Calculated properties

Be2Zn4TeS2Se3 (Cm) | PET-OMat-S (machine-learned potential) | bulk modulus: 60 GPa
Pt₄GeSi (C2/m), Zn replacing Si, 1/4 substitution | PBE | a: 7.126 Å | unit cell dimension b: 4.113 Å | unit-cell edge length c: 7.134 Å | ⟨dNN⟩ (dopant site, 8-fold coordination): 2.555 Å | change in average atomic volume: 0.033 %
HfZr₂NbO₈ (Cmm2) | PBEsol | V/N: 12.4 Å³ per atom
Bi₂Sb₂Se₃STe₂ (Pm), freestanding sheet, 1-layer slab | PBE+D3(BJ) (remark: doubtful) | directional harmonic mean hole mass ⟨1/mh*⟩⁻¹: 0.583 m0
W₅Mo₂ (Fmmm) | PBEsol | density of electronic states g(E) within roughly 0.2 eV on either side of the Fermi level: 0.530 states/eV per atom
Al₆P₅N (P31m), neutral vacancy on the Al sublattice (site 1 of 3), 36 atoms per supercell | r2SCAN (remark: doubtful: the moment doesn't fit the electron count, so bands are partly filled on this k-mesh) | net magnetic moment of the simulation cell (spin only): 2.741 μ_B | max. atomic spin moment ms: 0.303 μ_B
PtPb, slab cut parallel to the (10-10) plane, roughly 11 Å in thickness, outermost Pb sites occupied by Bi | PBE | calculated band gap: 0.00 eV
CdZnSSe (R3m) | Stillinger-Weber (force field) | V/N: 23.5 Å³ per atom
CuAgBr₂(11-20) surface (R3m), 4.1 Å slab | PBEsol | calculated minimum direct energy gap: 1.390 eV
alpha-cristobalite silica(001) surface, 5.3 Å slab | PBE | valence band maximum below the vacuum level: 7.95 eV; vs observed: SiO2 (amorphous): ionisation energy = 9.4 eV
ScGe₂SbSe₅ (P3m1), freestanding sheet, 1-layer slab | rev-vdW-DF2 (remark: doubtful) | conduction band minimum below the vacuum level: 4.34 eV
aluminum arsenide(110) surface, 6.1 Å slab | HSE06@PBE | calculated band gap: 0.95 eV; vs observed: bulk AlAs (F-43m): band gap = 2.2 eV (0 K)
HZO(010) surface (P2₁/m), 5.4 Å slab | HSE06@PBE | calculated band gap: 5.57 eV
InAu₂Bi(11-20) surface (P-6m2), 8.8 Å slab | PW91 (remark: doubtful) | density of electronic states g(E) within roughly 0.2 eV on either side of the Fermi level: 0.516 states/eV per atom
Cu3Au-type ScIr₃(111) surface, 6.7 Å slab | PBEsol | γ_surf: 2.36 J m-2
HfZr₂TiO₈ (Cm) | revTPSS | calculated maximum gap around the Fermi energy: 3.021 eV | calculated energy gap between occupied and unoccupied states: 3.021 eV
TaNbAs₂P₂ (Cm) | PBEsol | mean interatomic distance between niobium and its 11 nearest neighbouring atoms: 2.786 Å | mean interatomic distance between tantalum and its 11 nearest neighbouring atoms: 2.793 Å
WMo₃S₆Se₂ (P3m1), neutral S-on-Se antisite (next to 3 Mo), 36 atoms per supercell | GFN1-xTB (tight binding) (remark: doubtful: it relaxed to a cell whose proportions differ from the given one's by over 8%) | calculated energy gap between occupied and unoccupied states: 0.147 eV
InAlPAs (Pm), Pb replacing In (site 2 of 3), 1/6 substitution | r2SCAN | a: 7.085 Å | unit cell dimension b: 4.108 Å | unit-cell edge length c: 10.13 Å | ⟨dNN⟩ (dopant site, 4-fold coordination): 2.717 Å | change in average atomic volume: 1.672 %
hcp magnesium (P6₃/mmc), neutral interstitial N, 36-atom cell, chemical potentials of the pure elements | PBE | E_f: -1.15 eV
WIrO₄(100) surface (Cmmm), 9.9 Å slab | r2SCAN (remark: doubtful: it includes the strain energy of another functional's geometry) | γ_surf: 2.05 J m-2
Co₆MoSi₆(10-11) surface (P6/mmm), 11.0 Å slab | PBE | work function Φ: 4.95 eV
TaW₂N₃ (P-6m2) | PET-OMat-S (machine-learned potential) | Hill-averaged shear modulus GH: 147.7 GPa | Hill-averaged Young's modulus: 387.3 GPa | elastic modulus C11: 585.5 GPa | elastic modulus C12: 189.5 GPa | elastic modulus C13: 240.7 GPa | elastic modulus C33: 562.3 GPa
SnHfGe2 (R3m), (11-20) surface, 8.7 Å film | PBEsol (remark: doubtful: the cells may differ in a second way, such as a distortion that only some of them made, so their differences needn't come from the stated change) | work function Φ: 4.62 eV